Calculated properties

amorphous InGaZnO4 cooled from the melt at 270 K/ps, O atom (bonded to 1 In and 2 Ga; 1.90 Å from the defect) at an O vacancy holding one H (charge +1; as H on metal; the missing O was bonded to 2 In and 1 Ga; nearest metals Ga at 1.5 Å, In at 2.2 Å, In at 2.7 Å, Ga at 3.5 Å and Ga at 3.6 Å)
functional: LAK on r2SCAN geometries
remark: such values missed their lab check; a learned potential made the glass
quadrupole coupling C_Q of ¹⁷O: 4.98 MHz